DFT results

Within optB88-vdW//r2SCAN+rVV10, the reaction Mo(NMe2)4 → Mo(NMe2)3* + NMe2* (Mo(NMe2)4 = tetrakis(dimethylamido)molybdenum) at a full inhibitor layer of bis(dimethylamino)dimethylsilane (bound by SiMe2(NMe2)2 → SiC6H17N2* + ½ H2; 2.0 per nm²), less one molecule per cell, on pristine Mo(110) (1.54 nm² cell) (remark: not checked against measurements; the inhibitors move aside, over an unknown barrier) is found to have a reaction energy to the adsorbed products, relative to the separated reactants of -1.94 eV. gaseous AgS (name: silver monosulfide) was studied in ωB97X-D3(BJ), where its zero-point energy equals 0.021 eV and its ωe equals 340 cm⁻¹. The etch step (*O)(*Si)(*SiH)SiF + HF(g) → (*Si)(*SiH)SiF2···*OH (HF adding across the Si-O back bond; O inserted in one of its back bonds) on Si(100)-(2×1), with one H on each dimer atom (1.18 nm² cell) was studied in RPBE//r2SCAN+rVV10 (remark: r2SCAN+rVV10 missed its lab check on barriers), where its barrier height ΔE‡ above the adsorbed pre-reaction complex equals 1.14 eV, its barrier height relative to the separated reactants equals 1.06 eV and its Ea (reverse) equals 0.34 eV. C on O's site next to Ti on Ga's site in β-Ga2O3 (C2/m) (charge -1, at a 4-fold site of O and a 6-fold site of Ga, C1 symmetry, local vibrational mode: the only one) was studied in RPBE at r2SCAN's lattice (remark: its lab check passed, but had no case like this), where its harmonic wavenumber equals 932 cm⁻¹. An In atom (neighbours O at 2.08, 2.13, 2.14, 2.25, 2.27 and 2.36 Å; nearest metal Ga at 2.79 Å; 4.49 Å from the defect) at an O vacancy (charge +1; the missing O was bonded to 2 In and 2 Zn; nearest metals In at 1.9 Å, In at 2.2 Å, Zn at 2.4 Å, Zn at 3.1 Å and Zn at 3.6 Å) in low-density non-crystalline InGaZnO4 (mass density 5.53 g/cm³) was studied in DFT (r2SCAN) (remark: a learned potential made the glass; this form is never the stable one in HSE06), where its Ns↑ − Ns↓ in the atom's PAW sphere equals 0.003 electrons, its p contribution to the atom's net spin in its projector augmented-wave (PAW) sphere equals 0.000 electrons and its d contribution to the atomic spin moment inside the PAW sphere equals 0.001 electrons. The reaction PhPO3H2 → C6H6O3P* + H* (by O-H scission; PhPO3H2 = phenylphosphonic acid) on pristine Cu(111) (0.88 nm² cell, gas at 10 Pa) was studied in transition-state theory on rev-vdW-DF2//r2SCAN+rVV10 (remark: this method missed its lab check on sticking probabilities; assumes that the H is carried off), where its log10 of the net rate per site in s⁻¹ at 150 °C, ignoring competing reactions equals 4.3, its log10 of the net rate per site in s⁻¹ at 250 °C, ignoring competing reactions equals 4.2, its log10 of the net rate per site in s⁻¹ at 350 °C, ignoring competing reactions equals 3.8 and its log10 of the net rate per site in s⁻¹ at 450 °C, ignoring competing reactions equals 3.3. Within rev-vdW-DF2//r2SCAN+rVV10, acetic acid on the clean GaAs(110) surface (coverage 0.74 per nm², intact) (remark: the same calculation in r2SCAN+rVV10 missed its lab check) is found to have an adsorption energy, negative when adsorption is favourable of -0.86 eV. Within DFT (PBEsol), antipolar Hf0.5Zr0.5O2 (orthorhombic, Pbca, No. 61) with cation-site occupancies of 6.25% Ga and 6.25% Sc and a compensating O-site vacancy fraction of 3.12% (stress-free, one quasi-random Hf14Zr14Ga2Sc2O62 cell) (remark: not checked against measurements) is found to have a short lattice constant of the pseudocubic cell of 5.015 Å, a pseudocubic lattice parameter bpc, with apc ≤ bpc ≤ cpc of 5.052 Å and a longest cell edge in the pseudocubic setting of 5.189 Å. Within B2GP-PLYP-D3(BJ)//ωB97X-D3(BJ), the gas-phase dissociative ionization e⁻ + SnH3(SiH3) → SnH2(SiH3) + H⁺ + 2 e⁻ (remark: not checked against measurements) is found to have a minimum energy thermochemically required for the reaction at 0 K of 16.63 eV. HfCl4 adsorbed on a full inhibitor layer of ethanol (bound by EtOH + OH* → C2H5O* + H2O; 4.1 per nm²), less one molecule per cell, on a-TiO2 with an OH site density of 4.1 sites/nm² (1.46 nm² cell) was studied in transition-state theory on ωB97M-V//r2SCAN+rVV10 (remark: not checked against measurements; one patch of a glass that a learned potential made; with estimated vibrations), where its Arrhenius Ea for molecular desorption at 250 °C equals 2.20 eV, its log10 k_des (k_des in s⁻¹) for desorption of the intact molecule at 150 °C equals -8.4, its log10 k_des (k_des in s⁻¹) for desorption of the intact molecule at 250 °C equals -3.4 and its log10 k_des (k_des in s⁻¹) for desorption of the intact molecule at 350 °C equals 0.0. Within rev-vdW-DF2//r2SCAN+rVV10, the reaction PH3(g) → PH2* + H* (dissociative adsorption) at the two atoms of one dimer (bare Ge and bare Ge) on clean (2×1)-reconstructed Si0.5Ge0.5(001) under −2.0% epitaxial strain, matched to Si (2.36 nm² cell) (remark: r2SCAN+rVV10 missed its lab check on barriers; one random arrangement of the alloy; the adsorbed state is at another site) is found to have a ΔE‡ (from the adsorbed state) of 1.25 eV. Within DFT (r2SCAN), substitutional Ir on the Al site (Ir(Al)) in alpha-alumina (net spin 2 μB at charge +2 and 1 μB at charge +1) (remark: this method missed its lab check) is found to have a (+2/+1) CTL above the VBM of 0.59 eV and a (+2/+1) CTL below the CBM of 6.56 eV.